{"compound": "rhombohedral graphite (carbon)", "space_group": "R-3m", "method": "DFT-r2SCAN", "computed E_LUMO − E_HOMO [eV]": 0.000}
{"compound": "cubic Cu₅Mg", "space_group": "F-43m", "method": "DFT-r2SCAN", "cell length a [Å]": 6.783}
{"compound": "tetragonal ZrScSi", "space_group": "P4/nmm", "method": "DFT-PBEsol", "volume per atom [Å3/atom]": 20}
{"compound": "monoclinic CuScSrTe₃(0 1 0)", "space_group": "P2₁/m", "system": "thickness t = 8.4 Å", "method": "DFT-HSE06", "computed lowest direct band-gap energy E_dir [eV]": 2.061}
{"compound": "hexagonal WZnN₂", "space_group": "P6₃mc", "system": "bismuth dopant on a tungsten site, 1 in every 8 substituted", "method": "PET-OMat-S (machine-learned potential)", "substitution energy E_sub [eV]": 8.2}
{"compound": "thallium fluoride", "system": "(010) thin film, thickness ~9 Å, Cs replacing the outermost Tl atoms", "method": "DFT-r2SCAN", "computed lowest direct band-gap energy E_dir [eV]": 4.117}
{"compound": "monoclinic ordered Hf₂.₅Zr₁.₅PtCu", "space_group": "Cm", "method": "DFT-PBEsol", "volume per atom [Å3/atom]": 19}
{"compound": "Nb2Mo3", "space_group": "R-3m", "system": "(11-20) surface, 9.0 Å film", "method": "DFT-HSE06", "vacuum work function [eV]": 4.4}
{"compound": "cubic manganese diantimonide(1 1 1)", "space_group": "Pa-3", "system": "thickness t = 3.7 Å", "method": "DFT-HSE06", "remark": "doubtful: it includes the strain energy of another functional's geometry", "γ_surf [J/m^2]": 0.4}
{"compound": "rhombohedral Al₄CoRhIr₂", "space_group": "R-3m", "system": "gallium dopant on an aluminum site (next to 6 Al, 3 Co, 4 Ir and 1 Rh), 1 in every 16 substituted", "method": "DFT-HSE06", "DOS near E_F (about ±0.4 eV) [states/eV per atom]": 0.263}
{"compound": "tetragonal AgPt₆W", "space_group": "P4/mmm", "system": "neutral vacancy on the platinum sublattice (next to 8 Pt and 4 W), 32-site supercell, all Δμ = 0 relative to the elemental phases", "method": "optB88-vdW", "remark": "doubtful: it includes the strain energy of another functional's geometry", "ΔE_f [eV]": 0.9}
{"compound": "TaMoRhCo", "space_group": "Fmmm", "method": "DFT-PBEsol", "theoretical density [g/cm³]": 13.02, "average nearest-neighbor distance [Å]": 2.655, "cell length a [Å]": 5.457, "cell parameter along the b axis [Å]": 7.511, "lattice constant c [Å]": 10.92, "average bond length from Mo to its 12 closest atoms [Å]": 2.696}